formula; space group; case; functional; remark; bulk modulus B [GPa]
CoPd7; Fm-3m; -; r2SCAN; -; 182
CsNbCl6; F-43m; -; PBEsol; -; 6
GaHfS₂; R3̄m; -; MACE-MPA-0 (machine-learned potential); -; 21
La4Al3In; C2/m; -; PET-OMAD-S (machine-learned potential); -; 54
Na2FeSnS4; Fmm2; -; PET-OMat-S (machine-learned potential); -; 37
Co₆NbSi₄; P6̄m2; -; PET-OMat-S (machine-learned potential); -; 210
CoFeZr₂; P4/mmm; -; MACE-MPA-0 (machine-learned potential); -; 127
Ir₆TaW; P6̄m2; -; SevenNet-0 (machine-learned potential); -; 332
CoGeMn₂; P4/mmm; -; rVV10; -; 180
Ag₃Pt; P6₃/mmc; initial space group P63/mmc; PBEsol; -; 130
Br₆C₄; C2/m; -; MACE-MPA-0+D3(BJ) (machine-learned potential); doubtful: it relaxed to a cell whose proportions differ from the given one's by over 8%; 6
AuBa₂CoN₂; Pmmm; -; MACE-MPA-0 (machine-learned potential); -; 58
CoMnRu₂; I4/mmm; -; PBEsol; not the ground state; 285
gallium orthovanadate; Cmmm; -; PET-OMat-S (machine-learned potential); -; 173
MgNi₂Sc₃; P4/mmm; -; PET-OMat-S (machine-learned potential); -; 71
Ag₃Zn₈; C2/m; -; PBEsol; -; 104